When trigonal Ti₂Ta₄VCr₁₁ (space group #164) is calculated with r2SCAN meta-GGA, the shear elastic modulus is 93 GPa and the Young's modulus (Y) is 247 GPa.
When monoclinic HgBrF₂ (space group #14) is calculated with r2SCAN meta-GGA, the shear elastic modulus is 7 GPa and the Young's modulus (Y) is 17 GPa.
When monoclinic Ba₆Si₂OS (space group #12) is calculated with r2SCAN+rVV10, the shear elastic modulus is 13 GPa and the Young's modulus (Y) is 35 GPa.
When cubic Mn₂Si (space group #225) is calculated with r2SCAN meta-GGA, the shear elastic modulus is 47 GPa and the Young's modulus (Y) is 116 GPa.
We ran r2SCAN meta-GGA on monoclinic InAlB₂O₆ (space group #15) and found that its shear elastic modulus is 137 GPa and its Young's modulus (Y) is 344 GPa.
When YFeAl2 (space group Cmcm) is calculated with r2SCAN meta-GGA, the shear elastic modulus is 51 GPa and the Young's modulus (Y) is 129 GPa.
When monoclinic LiMnMoO₄F (space group #15) is calculated with r2SCAN meta-GGA, the shear elastic modulus is 21 GPa and the Young's modulus (Y) is 56 GPa.
When rhombohedral Rb₃Y₂(AsO₄)₃ (space group #167) is calculated with r2SCAN meta-GGA, the shear elastic modulus is 36 GPa and the Young's modulus (Y) is 92 GPa.
We ran r2SCAN meta-GGA on tetragonal Fe₃O₂F₄ (space group #136) and found that its shear elastic modulus is 56.6 GPa and its Young's modulus (Y) is 151 GPa.
When Cr3Si-type Nb₃Sb is calculated with r2SCAN meta-GGA, the shear elastic modulus is 87 GPa and the Young's modulus (Y) is 225 GPa.
When rhombohedral TiTa₃O₆ (space group #148) is calculated with r2SCAN+U+rVV10, the shear elastic modulus is 83 GPa and the Young's modulus (Y) is 216 GPa.
When orthorhombic Mn₂NiSi₃ (space group #19) is calculated with r2SCAN meta-GGA, the shear elastic modulus is 101 GPa and the Young's modulus (Y) is 253 GPa.
When orthorhombic PbMnGeO₄ (space group #62) is calculated with r2SCAN+U+rVV10, the shear elastic modulus is 28 GPa and the Young's modulus (Y) is 75 GPa.
We ran r2SCAN+rVV10 on cubic magnesium selenide (MgSe) (space group #215) and found that its shear elastic modulus is 15 GPa and its Young's modulus (Y) is 38 GPa.
We ran r2SCAN meta-GGA on cubic MnBe₂ (space group #227) and found that its shear elastic modulus is 156 GPa and its Young's modulus (Y) is 315 GPa.
We ran r2SCAN meta-GGA on tetragonal Co₄Rh₅Be₃ (space group #123) and found that its shear elastic modulus is 101 GPa and its Young's modulus (Y) is 263 GPa.